compound & case & theory & remark & result \\
\hline
clean (010) face of orthorhombic NiSi (Pnma, shortest axis b) & surface Ni atom (bonded to 6 Si, and to Zn of the adsorbate; 1.3 Å below the adsorbate-free surface's top heavy atom) beside reacted ZnMe2 (split into CH3Zn (on Ni and Si) and CH3 (on Si)), coverage 0.89 per nm² & RPBE ΔSCF on r2SCAN+rVV10 geometries & its lab check passed, but had no case like this; the thin slab distorts; the surface is metastable, as it has a lower form; its calibration, in a metal, may not carry over; other products may be lower & core-level Ni 2p3/2 binding energy (from the Fermi level, calibrated to one measured line) 853.24 eV \\
bare NiAl(110) surface & surface Ni atom (bonded to 6 Al and 4 Ni, and to I of the adsorbate; 0.2 Å below the adsorbate-free surface's top heavy atom; one of 3 alike) beside reacted TiI4 (split into I3Ti (on Ni) and I (on Al and Ni)), coverage 1.08 per nm² & r2SCAN ΔSCF on r2SCAN+rVV10 geometries & its lab check passed, but had no case like this; other products may be lower & core-level Ni 2p3/2 binding energy (from the Fermi level, calibrated to one measured line) 852.63 eV; core-level Ni 2p3/2 binding-energy shift (relative to the substrate's own line) -0.25 eV; initial-state part of the Ni 2p3/2 shift (relative to the substrate's own line) -0.33 eV; final-state (screening) part of the Ni 2p3/2 shift (relative to the substrate's own line) 0.08 eV \\